Calculated properties

Mo₄NbW [P3̄m1, no. 164]; HSEsol; calculated bandgap: 0.00 eV
AlFe₂Zr₂ [Immm, no. 71], +1.5% uniaxial deformation along [100]; hybrid DFT (HSE06); calculated bandgap: 0.00 eV